Simulation summary

Task: estimate the DFT (r2SCAN) result for Ge<sub>2</sub>Hf<sub>2</sub>Pt in C2/m.
Answer: mean interband ε2 from 800 to 2500 nm 33

Q: What does DFT (r2SCAN) give for CoIr<sub>2</sub>Sc<sub>3</sub>Sn<sub>3</sub> in P-62m?
A: The shear modulus is 73.5 GPa, the Young's modulus is 187 GPa, the Poisson ratio is 0.27, the density is 9.55 g/cm³, the hydrostatic bulk modulus is 135 GPa and the universal anisotropy index is 0.23.

Task: estimate the r²SCAN+U result for KNp<sub>3</sub>O<sub>12</sub>Rb<sub>4</sub> in I4/mmm.
Answer: net moment 0.00 μB/atom

Q: What does DFT (r2SCAN) give for CmTiO4 in P2/c?
A: The sizes of spin moments (with spin-orbit coupling, Cm) is 5.64 μB, the sizes of spin moments (with spin-orbit coupling, O) is 0.10 μB and the net spin moment (with spin-orbit coupling) is 5.83 μB per formula unit.